{"compound": "AlB2Fe5Ti2", "space_group": "P4/mbm, No. 127", "method": "r2SCAN", "mean Bader basin volume (Ti) [Å³]": 9.2, "mean Bader basin volume (Fe) [Å³]": 13.1, "mean Bader basin volume (Al) [Å³]": 6.6, "mean Bader basin volume (B) [Å³]": 8.6}
{"compound": "CoPt8W2", "space_group": "C2/m, No. 12", "method": "r2SCAN", "mean Bader basin volume (W) [Å³]": 12.6, "mean Bader basin volume (Co) [Å³]": 10.3, "mean Bader basin volume (Pt) [Å³]": 16.2}
{"compound": "Fe4KO12P3", "space_group": "P2_1/c, No. 14", "method": "r2SCAN+U", "mean Bader basin volume (K) [Å³]": 20.0, "mean Bader basin volume (Fe) [Å³]": 10.4, "mean Bader basin volume (P) [Å³]": 2.8, "mean Bader basin volume (O) [Å³]": 15.0}
{"compound": "Cs2Cu2O6Pu", "space_group": "C2/m, No. 12", "method": "r2SCAN+U", "mean Bader basin volume (Cs) [Å³]": 31.9, "mean Bader basin volume (Cu) [Å³]": 15.0, "mean Bader basin volume (Pu) [Å³]": 13.3, "mean Bader basin volume (O) [Å³]": 15.0}
{"compound": "Ba2CuSb2", "space_group": "C2/m, No. 12", "method": "r2SCAN+rVV10", "mean Bader basin volume (Ba) [Å³]": 29.5, "mean Bader basin volume (Cu) [Å³]": 21.0, "mean Bader basin volume (Sb) [Å³]": 42.1}
{"compound": "I-copper(I) tetrathiomolybdate", "method": "r2SCAN+rVV10", "mean Bader basin volume (Cu) [Å³]": 13.2, "mean Bader basin volume (Mo) [Å³]": 13.5, "mean Bader basin volume (S) [Å³]": 26.3}
{"compound": "Y4P2Te", "space_group": "R-3m", "method": "r2SCAN+rVV10", "mean Bader basin volume (Y) [Å³]": 21.2, "mean Bader basin volume (P) [Å³]": 31.8, "mean Bader basin volume (Te) [Å³]": 38.0}
{"compound": "Ca4InP2Sn", "space_group": "Amm2, No. 38", "method": "r2SCAN+rVV10", "mean Bader basin volume (Ca) [Å³]": 15.3, "mean Bader basin volume (In) [Å³]": 41.8, "mean Bader basin volume (Sn) [Å³]": 46.0, "mean Bader basin volume (P) [Å³]": 38.3}